Computed values

* SrCrMoO6 [Cm]: PBEsol ⟨d⟩ from the Sr site to its 6 NNs 2.485 Å